HSE06-D3(BJ)//r2SCAN+rVV10 gives MoO2Cl2 adsorbed on a full inhibitor layer of 1,2-ethanedithiol (bound by ethanedithiol + NH2* → C2H5S2* + NH3; 3.4 per nm²), less one molecule per cell, on a-Si3N4 surface bearing 4.3 NH2 groups and 4.3 NH groups per nm² (1.16 nm² cell) (remark: not checked against measurements; one patch of a glass that a learned potential made; the reference layer relaxed to a lower form; the slab has a lower form) a molecular E_ads, negative for exothermic adsorption of -1.09 eV. r2SCAN+rVV10 gives C-alloyed polar Pca2₁ HfO2 with C on 3.12% of cation sites (stress-free, one quasi-random Hf31CO64 cell, uniform polarization reversal with oxygen crossing the cation planes, through Pbcm) an average volume per cation in the transition-state structure of 32.62 Å^3 and a calculated energy gap (at the transition state) of 3.75 eV. HSE06 ΔSCF on r2SCAN+rVV10 geometries gives a C atom (in C5HF6O2; bonded to O and 2 C; one of 2 alike) of reacted hexafluoroacetylacetone (enol) (split into C5HF6O2 (on Ti) and H (on O)) on bare anatase TiO2(101) (coverage 0.86 per nm²) (remark: not checked against measurements; other products may be lower; less sure, as electrons probably drifted into a level that the hole pulls down) a C 1s core-level shift (CLS) with respect to the C atom of the free Hhfac molecule that is bonded to O and 2 C and lies 1.31, 1.36 and 1.52 Å from its heavy neighbours of -1.32 eV. HSE06 on r2SCAN geometries gives a Zn atom (bonded to 3 O; to 4 O without the defect; 2.75 Å from the defect) at an O vacancy (charge +2; the missing O was bonded to 4 Zn; nearest metals Zn at 2.3 Å, Zn at 2.7 Å, Zn at 2.8 Å, Zn at 3.4 Å and Zn at 3.7 Å) in non-crystalline Ga-Zn oxide of metal composition Ga:Zn = 1:5 (remark: such values missed their lab check; a learned potential made the glass) a nuclear quadrupole coupling constant C_Q of ⁶⁷Zn of 56.0 MHz. transition-state theory on r2SCAN+rVV10 gives the reaction O-H* + HfCl4 → O-HfCl3* + HCl at a full inhibitor layer of butylphosphonic acid (bound by BuPO3H2 + OH* → PC4H10O3* + H2O; 3.3 per nm²) on a-HfO2 (6.7 OH/nm²) (1.19 nm² cell, gas at 10 Pa) (remark: not checked against measurements; one patch of a glass that a learned potential made; the top may be a constrained point on the way into the layer; with estimated vibrations) a log10 of the net turnover frequency in s⁻¹ at 150 °C, neglecting competing reactions of 1.5, a log10 of the net turnover frequency in s⁻¹ at 250 °C, neglecting competing reactions of 2.1 and a log10 of the net turnover frequency in s⁻¹ at 350 °C, neglecting competing reactions of 1.6. r2SCAN+rVV10 predicts that a shorted Hf0.5Zr0.5O2-based FeCAP (Pca21 phase, (001) orientation) with WSi2(001) electrodes terminated by silicon (8 cation planes thick, ordered alloy, tetragonal WSi2 strained to fit the film, abrupt single-domain model, polarization counted from cubic fluorite, polarized from bottom to top, with one O moved from the film's outermost layer into the electrode at the top interface, one per 53 Å², neutral cell) (remark: not checked against measurements; an unfinished lab check has two electrodes in the wrong order) has an energy to transfer that O atom into the electrode of 4.44 eV. ωB97M-V//r2SCAN+rVV10 predicts that AlCl3 on fluorinated α-Al2O3(0001) with 15.3 bridging F/nm² (coverage 0.73 per nm², intact) (remark: not checked against measurements) has an adsorption energy with respect to 1/2 Al2Cl6(g) of 0.24 eV. RPBE//rev-vdW-DF2 gives Al(acac)(CH3)2(ads) on Ru(10-11) (acac: acetylacetonate) (remark: the same calculation in rev-vdW-DF2 missed its lab check) a binding energy to the surface (negative if bound) of -0.41 eV and a formation energy taking Al(s), CH4(g), H2O(g) and H2(g) as the reference states of 5.38 eV. PBE0-D3(BJ)//ωB97X-D3(BJ) predicts that the reaction TaO(NH2)(g) + e⁻ → TaO⁺(g) + NH2(g) + 2e⁻ (remark: not checked against measurements) has a thermodynamic threshold energy at 0 K of 11.92 eV. B2GP-PLYP-D3(BJ)//ωB97X-D3(BJ) gives the gas-phase DEA pathway of C2HF with CF⁻ as the ionic fragment and CH as the neutral fragment (parent molecule: fluoroacetylene) (remark: not checked against measurements) a thermodynamic threshold energy at 0 K of 7.07 eV. r2SCAN+rVV10 gives a surface Si atom (bonded to 3 Co and 2 Si, and to Cl of the adsorbate; level with the adsorbate-free surface's top heavy atom) beside reacted Cl2 (split into 2 × Cl (on Co and Si)) on (111)-oriented CoSi2 with a bare surface ending in the atomic planes Si, Co, Si (coverage 0.91 per nm²) (remark: other products may be lower) a Si-Co bond length (min) of 2.21 Å, a maximum bond distance r_max(Si–Co) of 2.34 Å, a smallest bonded Si–Si distance of 2.56 Å, a longest Si–Si bond length of 2.60 Å and a Si–Cl bond length to the adsorbate of 2.17 Å. DFT (r2SCAN) predicts that germanium (space group Fd-3m) with a substitutional gallium concentration of 1.4×10²¹ atoms/cm³ (3.12 at.%) (periodic array of neutral dopants, at the undoped r2SCAN lattice, no spin-orbit coupling, conduction band edge taken at L) (remark: the same calculation in HSE06 missed its lab check) has a BM shift (undoped host, RBA, same hole density p) of 0.923 eV, a m_opt (pristine host, rigid-band model, equal hole density) of 0.316 m_0 and a bare plasma energy for the same number of holes in the rigid bands of the undoped host of 2.44 eV. r2SCAN ΔSCF on r2SCAN+rVV10 geometries gives a Cl atom (bonded to Al and Ni of the surface) of reacted PCl3 (split into P (on Al and Ni) and 3 × Cl (on Al and Ni)) on bare NiAl(110) surface (coverage 1.08 per nm²) (remark: not checked against measurements; other products may be lower) a Cl 2p3/2 CLS vs. P-bonded Cl in gas-phase PCl3 (WF of the adsorbate-free surface added) of -3.11 eV, a Cl 2p3/2 BE shift, initial-state part (adsorbate-free surface WF added, reference: Cl bonded to P in gas-phase PCl3) of -0.36 eV and an electronic relaxation part of the work-function-corrected chlorine 2p3/2 XPS shift vs. Cl attached to P in PCl3 vapour (Φ of the adsorbate-free surface added) of -2.75 eV. HSE06 on r2SCAN geometries predicts that an O atom (bonded to 1 In, 1 Ga and 1 Zn at 1.91 to 2.01 Å) in amorphous InGaZnO4 (defect-free, quenched sample 2) (remark: such values missed their lab check; a learned potential made the glass) has a C_Q (e²qQ/h) of ¹⁷O of 4.82 MHz. LAK on r2SCAN geometries predicts that Si3Ge (P-4m2) with P on 2.08% of the Si sites (7.5×10²⁰ cm⁻³) (ordered alloy, periodic array of neutral dopants, site beside 4 Si, at the undoped r2SCAN lattice, site symmetry -42m, no spin-orbit coupling) (remark: the same calculation in HSE06 missed its lab check; another form is close in energy, and other methods may prefer it) has a calculated energy gap change of the dopant-free host with an equal number of excess electrons in a homogeneous neutralizing background of 0.003 eV. RPBE predicts that the Al-substituted Σ27 (1 -4 1)/(-11 -4 5) asymmetric boundary (Ru site, θ = 35.4°) of CsCl-type RuAl (lowest arrangement found, 1.77 antisite atoms per nm²) (remark: not checked against measurements) has a segregation energy averaged over the antisite atoms (from a substitutional site in bulk RuAl, negative = favourable) of -1.16 eV. LC-ωPBE-D3(BJ)/SMD//B3LYP-D4 predicts that the aqueous cleavage of the Sn-O bond of Sn(OH)3-OGa(OH)2(H2O) (a cluster model of an oxide of In, Ga, Zn or Sn, such as IGZO or ITO) by HF with H3O⁺ (3 further explicit waters, etchant at 1 mol/L, its parts already together, a path on which the metal first binds the new group) (remark: this method missed its lab check; the metal has fewer neighbors than in many solids, so may react far more easily than its film; the metal may hold too few waters; ωB97M-V's barriers on metals are below measured ones; forms with a further bridge, which can be much lower, were left out) has a Δ‡G at 25 °C (greatest increase from the reactants or any preceding local minimum) of 55.5 kJ mol⁻¹ and a log10 of the per-bond transition state theory rate in s⁻¹ at 25 °C with 1 M preformed etchant complex of 3.1. DFT (r2SCAN) predicts that an O atom (bonded to 1 In, 1 Ga and 1 Zn; 3.50 Å from the defect) at an O vacancy (charge 0; the missing O was bonded to 4 Zn; nearest metals Zn at 1.5 Å, Zn at 1.8 Å, Zn at 1.9 Å, Zn at 2.8 Å and Zn at 3.3 Å) in amorphous multicomponent oxide with In, Ga and Zn cations in a mole ratio of 1:1:4 (remark: such values missed their lab check; a learned potential made the glass; the sign means little, as η is near 1) has a C_Q (e²qQ/h) of ¹⁷O of 4.16 MHz and a η_Q of 1. ωB97X-D3(BJ) gives an intermediate of the gas-phase ligand exchange Cu(Me-amd) + BH3 → CuH + BH2N(C(CH3)(NCH3))(CH3) (singlet, with both the old and the new bonds; Me-amd: N,N'-dimethylacetamidinate) a d(Cu–N) for the bond broken by the reaction of 1.95 Å, a Mayer bond order for the copper–nitrogen bond that undergoes cleavage in the reaction of 0.54, a d(B–H) for the bond broken by the reaction of 1.28 Å, a Mayer bond order for the boron–hydrogen bond that undergoes cleavage in the reaction of 0.74, a r(Cu–H) for the bond made in the reaction of 1.81 Å and a Mayer bond order for the copper–hydrogen bond established in the course of the reaction of 0.25. rev-vdW-DF2 predicts that the band of the antisymmetric C-H stretch of CH3 bonded to N (the higher in wavenumber of 2 such; 3 modes per cell) at the reacting site after the step Si-H* + HfCp(NMe2)3 → Si-Hf(C5H5)(NMe2)2* + HNMe2 on H-terminated Si(100)-(2×1) (one H per dimer atom) (1.2 nm² cell) (remark: the product may have lower forms) has a bond length averaged over the stretching bonds of 1.102 Å. hybrid DFT (HSE06) gives the point defect Fe(i) in 4H-SiC [P63mc] (4H polytype, neutral, 2 unpaired electrons) (remark: from a small supercell, whose images affect the defect strongly) a Fe-Si bond length (3 nearest Si atoms) of 2.23 Å, a stretching force constant between iron and each of its 3 nearest silicon atoms of 7.7 eV/Å², a Fe–Si distance (4th nearest Si atom) of 2.29 Å, a Fe–Si stretching force constant for the 4th nearest Si atom of 3.9 eV/Å², a Fe–Si distance (5th to 6th nearest Si atoms) of 2.30 Å and a Fe–Si stretching force constant for the 5th to 6th nearest Si atoms of 4.3 eV/Å². r2SCAN+rVV10 gives the reaction Ni(NMe3)2* + 2 Cl* → Ni vacancy + NiCl2(NMe3)2(g) at a top Ni atom (originally bonded to 5 Cl) on NiCl2 surface with (10-14) orientation (1.44 nm² cell) (remark: not checked against measurements) an energy change on desorption of the etch product of 1.84 eV. r2SCAN-D4//ωB97X-D3(BJ) gives dissociative electron ionisation of an isolated WOS molecule into WS⁺, atomic oxygen and 2 outgoing electrons (remark: not checked against measurements; a ground state's spin is unsure) a thermodynamic threshold energy at 0 K of 14.75 eV. HSE06 on r2SCAN+rVV10 geometries gives a free-standing (100) film of 6 cation layers cut from polar orthorhombic (Pca21) Hf0.5Zr0.5O2 (polar axis c, Hf and Zr in alternate planes, with 2 H2O taken up on each face per 26 Å² cell) (remark: not checked against measurements) a relative energy ΔE taking the bulk m-phase (P21/c) and isolated H2O at 0 K as zero of 72.7 meV per cation and a total energy of the corresponding bulk phase relative to the bulk m-phase (P21/c) of 66.5 meV per cation. scalar-relativistic CCSD(T) predicts that a pair of neutral Sr and Ta atoms in vacuum (lowest electronic state found, relative to the separate atoms) (remark: not checked against measurements; lacks spin-orbit coupling, which matters here) has an interaction energy at a separation of 1.1 Å of 145.8 eV, an interaction energy at a separation of 1.2 Å of 95.63 eV, an interaction energy at a separation of 1.3 Å of 63.28 eV, an interaction energy at a separation of 1.4 Å of 42.33 eV, an interaction energy at a separation of 1.5 Å of 28.23 eV and an interaction energy at a separation of 1.6 Å of 18.82 eV. RPBE//rev-vdW-DF2 gives the dissociation of adsorbed SiFN(CH3)2 into adsorbed SiN(CH3)2 and adsorbed F on the Ru/Si-terminated (110) surface of CsCl-type RuSi an activation energy from the adsorbed reactant of 0.62 eV. scalar-relativistic r2SCAN gives a pair of neutral Se and Ir atoms in vacuum (lowest electronic state found, relative to the separate atoms) (remark: not checked against measurements) an interaction energy at a separation of 0.8 Å of 539.3 eV, an interaction energy at a separation of 0.9 Å of 331.3 eV and an interaction energy at a separation of 1 Å of 205.6 eV. harmonic transition-state theory on RPBE//rev-vdW-DF2 gives SiHCl3* → SiCl3* + H* on Mo(110) (remark: it probably has a faster way to split; the saddle is mainly another motion than the bond's breaking; the reactant is unbound in this method, so this means little) a decadic logarithm of the forward rate coefficient in s⁻¹ at 200 °C of 13.0, a decadic logarithm of the forward rate coefficient in s⁻¹ at 300 °C of 13.1 and a decadic logarithm of the forward rate coefficient in s⁻¹ at 400 °C of 13.1. PBE0-D3(BJ)//ωB97X-D3(BJ) gives the gas-phase ligand-exchange reaction TaF5 + Al(CH3)3 → Ta(CH3)F4 + Al(CH3)2F (remark: not checked against measurements) a reaction enthalpy ΔH_r (298 K) of -35.0 kJ mol⁻¹. PBEsol (partly with r2SCAN force constants) + T-matrix and Boltzmann transport gives the point defect Fe(Ge) in zincblende GeSi [F-43m] (ordered model, charge -1, 1 unpaired electron, no free-carrier scattering, 1e20 defects/cm³) (remark: the same calculation in r2SCAN missed its lab check on dopants that give free carriers; leaves out scattering by the defect's spin or reorientation; rough, as its electronic state depends on the k-points; the real, disordered material conducts heat much less well) a mode-averaged phonon-defect scattering rate at 0.5 THz with only the interatomic force constants (IFCs) perturbed of 0.44 ns⁻¹, a mode-averaged phonon-defect scattering rate at 1 THz with only the interatomic force constants (IFCs) perturbed of 19 ns⁻¹, a mode-averaged phonon-defect scattering rate at 1.5 THz with only the interatomic force constants (IFCs) perturbed of 360 ns⁻¹, a mode-averaged phonon-defect scattering rate at 2 THz with only the interatomic force constants (IFCs) perturbed of 53 ns⁻¹, a mode-averaged phonon-defect scattering rate at 3 THz with only the interatomic force constants (IFCs) perturbed of 63 ns⁻¹ and a mode-averaged phonon-defect scattering rate at 4 THz with only the interatomic force constants (IFCs) perturbed of 62 ns⁻¹. ωB97M-V//ωB97X-D3(BJ) gives the gas-phase dissociation FNO2⁻ (much stretched) → FNO + O⁻ (remark: not checked against measurements) a dissociation energy D_0 of 3.17 eV. r2SCAN+rVV10 predicts that AsH3 on hydroxylated α-cristobalite SiO2(101) with 4.9 Q3 silanols per nm² (coverage 0.61 per nm², intact) has a surface preparation energy (distortion to the adsorption geometry) of 0.04 eV, an adsorbate deformation energy of 0.01 eV, a ΔE_int of the deformed adsorbate and slab of -0.34 eV, a non-local van der Waals contribution to the adsorption energy of -0.13 eV, a change in zero-point energy upon adsorption of 0.04 eV and a highest harmonic vibrational frequency of the adsorbate of 2239 cm-1.